Simulation summary

Tl2Cu2HfTe4 (P42/mcm) / r²SCAN+rVV10 / ΔEf -0.45 eV/atom
ordered Ba₀.₅Ca₀.₅Se (R3̄m, No. 166) / GGA-PBE / ΔEf -2.02 eV/atom
Cs2RbCeI6 (I4/m) / r²SCAN+U / ΔEf -1.76 eV/atom
PtSbAs (P213) / r²SCAN / ΔEf -0.54 eV/atom
Na₂BeP₂ (P4̄2₁m, No. 113) / r²SCAN+rVV10 / ΔEf -0.43 eV/atom
Co₂O₂(SO₄)·3H₂O (I4₁, No. 80), non-spin-polarized / r²SCAN+rVV10 / ΔEf -1.20 eV/atom
LiEuZn₃O₅ (R3m, No. 160) / r²SCAN / ΔEf -2.00 eV/atom
Rb3Er(PO4)2 (P-3m1) / r²SCAN / ΔEf -2.81 eV/atom
MgCuBe (Imma, No. 74) / GGA-PBE / ΔEf -0.09 eV/atom
ScTiSe₂ (P3̄m1, No. 164) / r²SCAN / ΔEf -1.53 eV/atom
CsLuHfO₄ (P1̄, No. 2) / r²SCAN / ΔEf -3.33 eV/atom
Hf₃Co₄Si₄ (Immm, No. 71), non-spin-polarized / r²SCAN / ΔEf -0.73 eV/atom
Sr(OH)2·H2O (Cm) / r²SCAN+rVV10 / ΔEf -1.64 eV/atom; vs observed: Sr(OH)2(H2O) (Pmc21): formation enthalpy -302.3 kcal/mol (298 K)
antifluorite Li₂S (Fm3̄m, No. 225) / r²SCAN+rVV10 / ΔEf -1.51 eV/atom; vs observed: formation enthalpy -441.4 kJ/mol (298.15 K)
KCuHgS₂ (I4̄m2, No. 119) / r²SCAN / ΔEf -0.53 eV/atom
Sr2NbO3N (P21) / r²SCANh / ΔEf -2.70 eV/atom
MgZr₂Nb (Fm3̄m, No. 225) / GGA-PBE / ΔEf 0.11 eV/atom
Mg₂SI₂ (P3m1, No. 156) / r²SCAN+D3 / ΔEf -1.25 eV/atom
SrRuSiO₅ (C2/c, No. 15) / r²SCAN / ΔEf -2.45 eV/atom
GdLuAu₂Si₂ (P6̄m2, No. 187) / r²SCAN / ΔEf -0.86 eV/atom
ordered Ge₀.₅Si₀.₅O₂ (C2, No. 5) / HSE / ΔEf -2.27 eV/atom
Tl₂CuCoCl₆ (Cmc2₁, No. 36) / r²SCAN+U+rVV10 / ΔEf -0.99 eV/atom
RbLiPt (P4/nmm, No. 129) / r²SCAN / ΔEf -0.19 eV/atom
NiS₃ (P2₁, No. 4) / GGA-PBE / ΔEf -0.19 eV/atom
RbTbSe₂ (R3̄m, No. 166) / r²SCAN+rVV10 / ΔEf -2.04 eV/atom
BaPdGe (P2₁3, No. 198) / GGA-PBE / ΔEf -0.76 eV/atom
Ag₂PdBr₆ (P3̄1c, No. 163) / r²SCAN / ΔEf -0.37 eV/atom
VWCl₆ (P3̄1m, No. 162) / r²SCAN+U+rVV10 / ΔEf -1.24 eV/atom
CsCrF₅ (Immm, No. 71) / r²SCAN+U / ΔEf -2.85 eV/atom
KSc₂InSe₄ (C2/m, No. 12) / r²SCAN+rVV10 / ΔEf -1.63 eV/atom
Cu₃Fe₅O₉ (P31m, No. 157) / r²SCAN / ΔEf -1.27 eV/atom
RbWMo2S3 (Pm) / r²SCAN+rVV10 / ΔEf -0.87 eV/atom